Computed values

underdense amorphous InGaZnO₄ of density 4.75 g/cm³, O atom (neighbours Zn at 1.89 Å (which has 3 O), Ga at 1.92 Å (4 O), Ga at 2.13 Å (5 O), In at 2.22 Å (5 O); 1.81 Å from the defect) at an O vacancy (charge +2; the missing O was bonded to 1 In, 1 Ga and 2 Zn; nearest metals Zn at 2.0 Å, Ga at 2.1 Å, Zn at 2.1 Å, In at 2.9 Å and Zn at 3.1 Å) | r²SCAN with half a core hole (remark: such values missed their lab check; a learned potential made the glass) | O K-edge XAS onset shift vs. the same atom in the defect-free structure 0.82 eV | E_centroid(with defect) − E_centroid(without defect) for the same atom's O K-edge absorption 0.35 eV